Simulation summary

* hexagonal SrCo3Ni2Sn (P63/mmc): GGA-PBE E_f 0.00 eV per atom
* monoclinic TaNb2VO10 (Pm): r²SCAN CBM effective mass 1.96 m_0
* rhombohedral LaCrO3: GGA-PBE theoretical minimum direct band gap 1.577 eV; vs observed: LaCrO3 (Pnma): band gap 3.21 eV (powder)
* rhombohedral La4Ti3O12 (R-3): GGA-PBEsol E_f -3.48 eV per atom
* trigonal HfMoSi (P3m1): PET-OMAD-S (machine-learned potential) E_f -0.09 eV per atom
* Pt (Im-3m): optB88-vdW electronic DOS in a window of about ±0.2 eV centered on the Fermi energy 1.017 states/eV per atom, ⟨v_F⟩ 6.559 10⁵ m/s, energy with respect to the hexagonal close-packed structure 27.48 meV atom⁻¹
* tetragonal Ga4SbAs2P (P-42m): PET-OMAD-S+D3(BJ) (machine-learned potential) frequency of the lowest Γ-point optical mode (negative values denote imaginary frequencies) 64.31 cm^-1
* rhombohedral CuBiBr4 (R-3m): MS2 volume 28.3 Å³ per atom